First-principles data

Task: estimate the rev-vdW-DF2 result for the reaction SiH3N(CH3)2* → SiH2N(CH3)2* + H* on Si-terminated TaSi2(10-12) precovered with 15.7 F per nm² (1.53 nm² cell) (remark: this method missed its lab check on clean surfaces' barriers; the layer has a lower arrangement that the search missed; the barrier may be too high, as the path starts above the reactants' lowest state; the surface itself rearranges; counts from the reactant's rearranged layer; the top may be too high, as its layer is in a higher form than the reactant's; the search may have missed a lower arrangement of the layer; may include a further rebuilding of the surface; any barrier to entering the layer is left out).
Answer: energy of the activated complex relative to the reactant in the gas phase 0.09 eV

Q: What does RPBE//r2SCAN+rVV10 give for the etch step (*Si)2(*SiF)SiF → the surface without it + SiF2(g) (SiF2 leaving, with its neighbour's F; doped with As; As in place of a subsurface Si, two bonds from the site) on Si(100)-(2×1):F with one F per dimer atom (computational cell spanning 1.18 nm² in the surface plane) (remark: not checked against measurements; a state is metallic, and so sensitive to the k-mesh; for the first to leave a perfect terrace; for very heavy doping, and the dopant's effect is uncertain by about 0.1 eV)?
A: The ΔE to the adsorbed products, before desorption is 3.25 eV.

Q: What does r2SCAN meta-GGA give for a Ga atom (neighbours O at 1.82, 1.83 and 1.84 Å; H at 1.70 Å; nearest metal Zn at 3.03 Å; 1.7 Å from the defect) at an O vacancy holding one H (charge 0; as H on metal; the missing O was bonded to 2 Ga and 1 Zn; nearest metals Zn at 1.6 Å, Ga at 1.9 Å, Ga at 2.1 Å, Zn at 3.1 Å and Zn at 3.5 Å) in amorphous Ga-Zn-O with Ga:Zn = 1:2 (remark: not checked against measurements; a learned potential made the glass; this method's Ga and In couplings were 30 to 70% too small in two measured radicals; the isotropic part lacks core polarization; this form is never the stable one in HSE06)?
A: The A_iso(⁶⁹Ga) is 118 MHz, the ⁶⁹Ga principal hyperfine coupling (smallest in magnitude) is 110 MHz, the ⁶⁹Ga hyperfine tensor eigenvalue of second-largest magnitude is 111 MHz and the principal ⁶⁹Ga HFCC (largest in magnitude) is 134 MHz.

Q: What does r2SCAN+rVV10 give for single Cd atom on free-standing monolayer 1H-MoTe2 with one Te of the top layer substituted by O (adsorbed from below)?
A: The QB(Cd) is 0.05 e, the Hirshfeld-partitioned spin magnetization on Cd is 0.00 Bohr magnetons, the total spin moment M_tot is 0.0 Bohr magnetons and the shortest Cd-Te distance is 3.61 Å.